r2SCAN meta-GGA predicts that an Ag atom occupying a Ge lattice site in L12 Fe3Ge (25% Ag) has a near-Fermi-level density of states (DOS, window half-width ≈ 0.4 eV) of 0.609 states/eV per atom, a spin polarization near EF of -41.52 %, a net spin magnetic moment per cell of 31.35 μ_B and a maximum site-projected spin moment of 2.748 μ_B.
vdW-DF3-opt2 gives Sb2S2Te [R3m] a harmonic mean of the directional hole effective masses of 0.228 m_0.
r2SCAN+D3(BJ)-ATM gives CaYCu2Ga4(110) surface [Amm2] (8.9 Å film) a surface energy σ of 1.5 J/m2.
DFT (PBEsol) predicts that Nb substituting for Zr in K2Li2ZrTe4 [C222] (1 in 4) has a net spin magnetic moment per cell of 1 μ_B and a maximum site-projected spin moment of 0.623 μ_B.
r2SCAN+D3(BJ) gives TaTi2SnS8 [P2/m] a reflectivity R(λ = 589 nm) of 36.99 %, a n(589 nm) of 3.338, an extinction coefficient at 589 nm of 1.540, a n(193 nm) of 2.119 and an extinction coefficient at 193 nm of 1.966.
HSE06 hybrid DFT gives La2AuGe(110) surface [P4/mmm] (10.3 Å film) (remark: doubtful: it includes the strain energy of another functional's geometry) a surface energy σ of 0.7 J/m2.
HSE06 hybrid DFT predicts that Rb2PdH2(001) surface [I4/mmm] (19.0 Å film) (remark: doubtful) has a calculated band-gap energy of 1.6 eV.
r2SCAN meta-GGA gives Cs2RbMnO4 [Imm2] a maximum site-projected spin moment of 1.555 μ_B.
HSE06 hybrid DFT gives a neutral Co monovacancy (6-fold site) in Ba2La2Co4O11 [Pmmm] (38-atom cell) a near-Fermi-level density of states (DOS, window half-width ≈ 0.4 eV) of 0.077 states/eV per atom, a spin polarization near EF of 99.86 %, a net spin magnetic moment per cell of 15 μ_B and a maximum site-projected spin moment of 2.582 μ_B.
DFT (PBEsol) gives LaPd3Sn [Imma] a near-Fermi-level density of states (DOS, window half-width ≈ 0.4 eV) of 0.547 states/eV per atom, a G_VRH of 30.39 GPa, a Hill-averaged Young's modulus of 82.98 GPa, a maximum zone-centre vibrational frequency of the computational cell of 230.9 1/cm, an isotropic Poisson ratio (VRH) of 0.365 and an aggregate compressional wave velocity VP of 3.870 km/s.
DFT (PBEsol) predicts that K2CuNiF6 [I4/mmm] has a maximum site-projected spin moment of 1.344 μ_B.
PBEsol+DMFT gives an O atom occupying a B lattice site in tetragonal Cr2B (12.5% O) a largest lasting magnetic moment of any d shell in the paramagnetic regime of 0.286 μ_B and a maximum instantaneous local moment of a d shell of 1.970 μ_B.